Calculated properties

transition-state theory on ωB97M-V//r2SCAN+rVV10 predicts that the reaction O-H* + Si2Cl6 → O-SiCl3* + SiHCl3 on methylated a-SiO2 slab modeling SiOCH, bearing 2.8 Si-CH3 groups and 1.4 OH groups per nm² (A = 1.45 nm², P = 10 Pa) (remark: r2SCAN+rVV10 missed its lab check on sticking probabilities; one patch of a glass that a learned potential made; the slab may have a lower form; with estimated vibrations) has a log10 of the site-normalised net rate (s⁻¹) at 150 °C, parallel reactions not considered of -14.1, a log10 of the site-normalised net rate (s⁻¹) at 250 °C, parallel reactions not considered of -11.8, a log10 of the site-normalised net rate (s⁻¹) at 350 °C, parallel reactions not considered of -10.2 and a log10 of the site-normalised net rate (s⁻¹) at 450 °C, parallel reactions not considered of -9.0.